We ran r2SCAN+rVV10 on kyawthuite (BiO4Sb) and found that its shear modulus μ is 70 GPa and its Young's modulus E is 173 GPa.

We ran r2SCAN+rVV10 on Bi3AsTe2 (C2/c) and found that its shear modulus μ is 14 GPa and its Young's modulus E is 38 GPa.

When monoclinic Cu2HgS2Se2Sn (C2) is calculated with DFT (r2SCAN), the shear modulus μ is 23 GPa and the Young's modulus E is 62 GPa.

When trigonal CdO6Sb2 (P-31m) is calculated with DFT (r2SCAN), the shear modulus μ is 54 GPa and the Young's modulus E is 143 GPa.

When C3GeTi4 MAX phase is calculated with DFT (r2SCAN), the shear modulus μ is 153 GPa and the Young's modulus E is 366 GPa.

We ran DFT (r2SCAN) on orthorhombic Bi2FeS4 (Pnma) and found that its shear modulus μ is 21 GPa and its Young's modulus E is 53 GPa.

We ran DFT (r2SCAN) on monoclinic GdIn2Zn (C2/m) and found that its shear modulus μ is 33 GPa and its Young's modulus E is 85 GPa.

We ran DFT (PBEsol) on tetragonal CoIn (P4/nmm) and found that its shear modulus μ is 18 GPa and its Young's modulus E is 50 GPa.

When epsilon-Au3In is calculated with DFT (PBEsol), the shear modulus μ is 23 GPa and the Young's modulus E is 67 GPa.

When C14 Be2W is calculated with DFT (r2SCAN), the shear modulus μ is 186 GPa and the Young's modulus E is 439 GPa.

When Sr3Rh2Sb2 (Pbcm) is calculated with DFT (r2SCAN), the shear modulus μ is 32 GPa and the Young's modulus E is 82 GPa.

When La2CdIn5 (I4/mmm) is calculated with r2SCAN+rVV10, the shear modulus μ is 37 GPa and the Young's modulus E is 92 GPa.

We ran r2SCAN+rVV10 on Mg4Te3S (R3m) and found that its shear modulus μ is 14 GPa and its Young's modulus E is 38 GPa.

When monoclinic AlLa2Te (C2/m) is calculated with DFT (r2SCAN), the shear modulus μ is 21 GPa and the Young's modulus E is 54 GPa.

We ran DFT (PBEsol) on orthorhombic Ba2Bi3 (Immm) and found that its shear modulus μ is 17 GPa and its Young's modulus E is 45 GPa.

We ran DFT (r2SCAN) on rhombohedral Mo6Nb (R-3m) and found that its shear modulus μ is 116 GPa and its Young's modulus E is 303 GPa.

We ran DFT (r2SCAN) on orthorhombic O13V6 (Fmmm) and found that its shear modulus μ is 69 GPa and its Young's modulus E is 184 GPa.

We ran DFT (r2SCAN) on monoclinic Ca3Ga2P4 (C2/c) and found that its shear modulus μ is 37 GPa and its Young's modulus E is 92 GPa.

We ran DFT (r2SCAN) on MnCoCuGe2 (P3m1) and found that its shear modulus μ is 64 GPa and its Young's modulus E is 164 GPa.

We ran DFT (PBEsol) on orthorhombic GeLa (Pnma) and found that its shear modulus μ is 40 GPa and its Young's modulus E is 101 GPa.

When Ni6ZnSn (P-6m2) is calculated with DFT (r2SCAN), the shear modulus μ is 75 GPa and the Young's modulus E is 198 GPa.

We ran r2SCAN+rVV10 on rhombohedral BiSe3Y (R3m) and found that its shear modulus μ is 21 GPa and its Young's modulus E is 51 GPa.

We ran DFT (r2SCAN) on anti-CdI2-type CTa2 and found that its shear modulus μ is 149 GPa and its Young's modulus E is 378 GPa.

We ran DFT (r2SCAN) on monoclinic La2OS2 (P21/c) and found that its shear modulus μ is 36 GPa and its Young's modulus E is 94 GPa.

We ran DFT (r2SCAN) on hexagonal Mn2Ta (P63/mmc) and found that its shear modulus μ is 115 GPa and its Young's modulus E is 261 GPa.

We ran r2SCAN+rVV10 on orthorhombic CuKS3Zr (Cmcm) and found that its shear modulus μ is 31 GPa and its Young's modulus E is 76 GPa.

We ran DFT (r2SCAN) on PbMn7O12 (Im-3) and found that its shear modulus μ is 82 GPa and its Young's modulus E is 218 GPa.

When FeTaO4 (P2/c) is calculated with DFT (r2SCAN), the shear modulus μ is 87 GPa and the Young's modulus E is 229 GPa.

When cubic O3PaRb (Pm-3m) is calculated with DFT (r2SCAN), the shear modulus μ is 71 GPa and the Young's modulus E is 183 GPa.

We ran r2SCAN+rVV10 on monoclinic BaIn4Te7 (Pc) and found that its shear modulus μ is 10 GPa and its Young's modulus E is 26 GPa.

When monoclinic GeSc4Te4 (C2/m) is calculated with r2SCAN+U, the shear modulus μ is 34 GPa and the Young's modulus E is 83 GPa.

When cubic Fe4NbZr (F-43m) is calculated with DFT (r2SCAN), the shear modulus μ is 88 GPa and the Young's modulus E is 220 GPa.